r²SCAN run on Nb2S3 in C2/m, monoclinic finished: hydrostatic bulk modulus = 90.7 GPa
r²SCAN run on barium chlorapatite (Ba5(PO4)3Cl) finished: hydrostatic bulk modulus = 66.2 GPa
r²SCAN run on VBiPbO5 in C2/m, monoclinic finished: hydrostatic bulk modulus = 60.2 GPa
r²SCAN run on Nd3Sb5O12 in I-43m, cubic finished: hydrostatic bulk modulus = 63.9 GPa
r²SCAN run on AuHf4C2S in P-6m2, hexagonal finished: hydrostatic bulk modulus = 174 GPa
r²SCAN run on Ca4ScMg5 in P4/mmm finished: hydrostatic bulk modulus = 29.7 GPa
r²SCAN run on La2Te4O11 in C2/c, monoclinic finished: hydrostatic bulk modulus = 44.0 GPa
r²SCAN run on TaV3Ga2C2 in P3m1 finished: hydrostatic bulk modulus = 191 GPa
r²SCAN+rVV10 run on Au2BaGeTe2S2 in C2, monoclinic finished: hydrostatic bulk modulus = 24.9 GPa
r²SCAN run on PtIr3La2P4 in P-4m2, tetragonal finished: hydrostatic bulk modulus = 173 GPa
r²SCAN run on Cd2OS in Cm, monoclinic finished: hydrostatic bulk modulus = 64.0 GPa
r²SCAN run on Hg3S2F2 in I213, cubic finished: hydrostatic bulk modulus = 39.6 GPa
r²SCAN run on silica in C2/m, monoclinic finished: hydrostatic bulk modulus = 39.4 GPa; vs measured: SiO2 (amorphous, fused silica): bulk modulus = 37 GPa (approximate value)
r²SCAN run on CuAcOS in P4/nmm, tetragonal finished: hydrostatic bulk modulus = 83.8 GPa
r²SCAN run on AuRhRuNb in Pmmm, orthorhombic finished: hydrostatic bulk modulus = 245 GPa
r²SCAN+rVV10 run on RbMgAuSe2 in Cmme finished: hydrostatic bulk modulus = 25.3 GPa